Simulation summary

At the r²SCAN+U shifted to the HSE06 gap level, F5MnNa2 (P21/c) shows a refractive index at 589 nm in a direction 5° from the a axis of 1.40, a refractive index nb at 589 nm of 1.47 and a RI at 589 nm (close to the ab-plane normal) of 1.47.

At the r²SCAN+U+rVV10 shifted to the HSE06 gap level, NiO5Se2 (C2/c) shows a refractive index nb at 589 nm of 2.02, a refractive index at 589 nm in a direction 3° from the a axis of 2.10 and a RI at 589 nm (close to the ab-plane normal) of 2.11.

According to r²SCAN shifted to the HSE06 gap, Cs2F7Nb (C2/c) has a n(589 nm) at 19° from c of 1.54, a refractive index nb at 589 nm of 1.56 and a refractive index at 589 nm in a direction 61° from the a axis of 1.57.

According to r²SCAN shifted to the HSE06 gap, titanite-type AlCaO5Ta has a refractive index nb at 589 nm of 1.90, a refractive index n at 589 nm for polarisation normal to (100) of 1.91 and a nc(589 nm) of 1.91.

At the r²SCAN+rVV10 shifted to the HSE06 gap level, AuBr2Rb (R-3m) shows a real part of the refractive index at 589 nm with the electric field perpendicular to c of 1.56 and a nc(589 nm) of 1.79.

According to r²SCAN shifted to the HSE06 gap, Ba3Bi(BO3)3 (R-3) has a real part of the refractive index at 589 nm with the electric field perpendicular to c of 1.89 and a nc(589 nm) of 1.93.

According to r²SCAN shifted to the HSE06 gap, Ga3LaS7Sn (P21/c) has a n(589 nm) at 55° from c of 2.59, a refractive index nb at 589 nm of 2.63 and a refractive index at 589 nm in a direction 23° from the a axis of 2.66.

According to r²SCAN+rVV10 shifted to the HSE06 gap, Ac2LaNa3S6 (C2/m) has a n(589 nm) at 37° from c of 2.20, a refractive index nb at 589 nm of 2.32 and a refractive index at 589 nm in a direction 47° from the a axis of 2.32.

At the r²SCAN shifted to the HSE06 gap level, LaN4Sr2Ta (Pmn21) shows a refractive index at 589 nm for light polarized along a of 2.47, a refractive index nb at 589 nm of 2.39 and a nc(589 nm) of 2.40.

According to r²SCAN shifted to the HSE06 gap, B4CuO7 (Cmcm) has a refractive index at 589 nm for light polarized along a of 1.77, a refractive index nb at 589 nm of 1.71 and a nc(589 nm) of 1.83.

At the r²SCAN+rVV10 shifted to the HSE06 gap level, C3H6NNaO4 (P21/c) shows a refractive index n for 589 nm light polarised normal to (001) of 1.51, a refractive index at 589 nm for light polarized along a of 1.64 and a refractive index nb at 589 nm of 1.86.

At the r²SCAN+rVV10 shifted to the HSE06 gap level, C19H13BrO2 (P21) shows a refractive index at 589 nm in a direction 37° from the a axis of 1.84, a refractive index nb at 589 nm of 1.88 and a n(589 nm) at 27° from c of 2.06.

At the r²SCAN shifted to the HSE06 gap level, Li3SrNbN3 (R-3) shows a real part of the refractive index at 589 nm with the electric field perpendicular to c of 2.48 and a nc(589 nm) of 2.54.

According to r²SCAN+rVV10 shifted to the HSE06 gap, Cs2NbI2Cl4 (I4/mmm) has a real part of the refractive index at 589 nm with the electric field perpendicular to c of 1.83 and a nc(589 nm) of 1.91.

At the r²SCAN+rVV10 shifted to the HSE06 gap level, C14H14CdN4O4 (Iba2) shows a refractive index at 589 nm for light polarized along a of 1.80, a refractive index nb at 589 nm of 2.25 and a nc(589 nm) of 1.68.

At the r²SCAN shifted to the HSE06 gap level, F6NbSr (C2) shows a refractive index at 589 nm in a direction 16° from the a axis of 1.48, a real part of the refractive index at 589 nm with the electric field 3° off the b axis of 1.48 and a n(589 nm) at 17° from c of 1.50.

According to r²SCAN+U+rVV10 shifted to the HSE06 gap, Br3CoNa (Ama2) has a refractive index at 589 nm for light polarized along a of 1.77, a refractive index nb at 589 nm of 1.74 and a nc(589 nm) of 1.79.

According to r²SCAN shifted to the HSE06 gap, CrO6TeTl (P-31c) has a real part of the refractive index at 589 nm with the electric field perpendicular to c of 2.39 and a nc(589 nm) of 2.26.

At the r²SCAN+rVV10 shifted to the HSE06 gap level, Br4NpO (I4/m) shows a real part of the refractive index at 589 nm with the electric field perpendicular to c of 3.70 and a nc(589 nm) of 2.45.

According to r²SCAN+rVV10 shifted to the HSE06 gap, C9H10AgNO2 (P21) has a n(589 nm) at 18° from c of 1.76, a refractive index nb at 589 nm of 1.78 and a refractive index at 589 nm in a direction 34° from the a axis of 1.89.

At the r²SCAN shifted to the HSE06 gap level, Na2CaNbF8 (I-4m2) shows a real part of the refractive index at 589 nm with the electric field perpendicular to c of 1.54 and a nc(589 nm) of 1.57.

According to r²SCAN+rVV10 shifted to the HSE06 gap, C12H19N5O2 (P-1) has a n(589 nm) at 27° from c of 1.60, a real part of the refractive index at 589 nm with the electric field 15° off the b axis of 1.81 and a refractive index at 589 nm nearly parallel to a* of 2.00.

According to r²SCAN shifted to the HSE06 gap with spin–orbit coupling, AlBi2K2Na (Ibam) has a refractive index at 589 nm for light polarized along a of 3.14, a refractive index nb at 589 nm of 3.26 and a nc(589 nm) of 3.77.

According to r²SCAN+U shifted to the HSE06 gap, Fe2O4Si (R-3) has a real part of the refractive index at 589 nm with the electric field perpendicular to c of 1.99 and a nc(589 nm) of 1.96. Experiment gives Fe2O4Si (fayalite, Pnma) a refractive index of 1.86 (at 589 nm, anisotropic crystal) and a refractive index of 1.86 (at 589 nm, single listed value).